Ni<sub>3</sub>Pt<sub>4</sub>Ga (No. 139) by DFT (r2SCAN) → density ρ 15.9 g/cm^3